| crystal | method | spacing [Å] |
|---|---|---|
| film of Bi(0001) on Sc₂Si₂O₇(111) (thortveitite structure) | r²SCAN+rVV10 | 2.66 |
| film of Ag(111) on Ga₂O₃(010) (β-gallia structure) | r²SCAN+rVV10 | 2.14 |
| Ir(111) on Cu2O(111) (cuprite structure) | r²SCAN+rVV10 | 1.99 |
| film of Nb(110) on ZrO₂(001) (tetragonal zirconia structure) | r²SCAN+rVV10 | 1.40 |
| film of Zn(0001) on HfO₂(210) (polar orthorhombic hafnia structure) | r²SCAN+rVV10 | 2.16 |
| Pt(001) on KTaO3(110) (cubic perovskite structure) | r²SCAN+rVV10 | 1.89 |
| film of Pd(111) on ZnGa₂O₄(001) (spinel structure) | r²SCAN+rVV10 | 1.73 |
| film of TiN(001) on HfO₂(100) (polar orthorhombic hafnia structure) | r²SCAN+rVV10 | 1.84 |
| Fe(110) on GeO2(110) (rutile structure) | r²SCAN+rVV10 | 1.70 |
| film of Rh(111) on CaF₂(110) (fluorite structure) | r²SCAN+rVV10 | 2.48 |
| film of Ni(111) on BiOCl(001) (matlockite structure) | r²SCAN+rVV10 | 2.36 |
| film of Al₃Sc(111) on AlF₃(011̄2) (rhombohedral trifluoride structure) | r²SCAN+rVV10 | 1.87 |
| film of Mo(110) on LiTaO₃(101̄0) (lithium niobate structure) | r²SCAN+rVV10 | 1.55 |
| film of Sn(100) on Al₂O₃(112̄0) (corundum structure) | r²SCAN+rVV10 | 2.54 |
| film of W(110) on Al₂O₃(100) (β-gallia structure) | r²SCAN+rVV10 | 2.43 |
| film of Pt(111) on YF₃(111) (β-YF3 structure) | r²SCAN+rVV10 | 2.12 |
| film of Ag(111) on YAlO₃(001) (orthorhombic perovskite structure) | r²SCAN+rVV10 | 2.21 |
| RuAl(110) on Y2O3(110) (bixbyite structure) | r²SCAN+rVV10 | 2.14 |
| Ag(001) on KBr(001) (rock salt structure) | r²SCAN+rVV10 | 3.11 |
| CuAu(101) on LaAlO3(11−20) (rhombohedral perovskite structure) | r²SCAN+rVV10 | 2.15 |
| Cr(110) on HfO2(110) (polar orthorhombic hafnia structure) | r²SCAN+rVV10 | 1.44 |
| film of Pd(111) on CaSnO₃(001) (orthorhombic perovskite structure) | r²SCAN+rVV10 | 1.73 |
| Ni(001) on Y2O3(110) (bixbyite structure) | r²SCAN+rVV10 | 1.92 |
| film of Cr(110) on Sc₂Si₂O₇(110) (thortveitite structure) | r²SCAN+rVV10 | 1.79 |
| film of Ag(111) on LiNbO₃(112̄0) (lithium niobate structure) | r²SCAN+rVV10 | 2.25 |
| film of Ni(001) on CaSnO₃(001) (orthorhombic perovskite structure) | r²SCAN+rVV10 | 1.11 |
| film of Pt(111) on ZnWO₄(010) (wolframite structure) | r²SCAN+rVV10 | 2.22 |
| film of TiAl(101) on SrF₂(111) (fluorite structure) | r²SCAN+rVV10 | 2.01 |
| film of TiN(001) on SrHfO₃(001) (orthorhombic perovskite structure) | r²SCAN+rVV10 | 2.07 |
| film of Ir(001) on TiO₂(101) (rutile structure) | r²SCAN+rVV10 | 1.53 |
| film of Pt(111) on MgO(110) (rock salt structure) | r²SCAN+rVV10 | 2.21 |
| film of Sb(0001) on LaScO₃(100) (orthorhombic perovskite structure) | r²SCAN+rVV10 | 2.59 |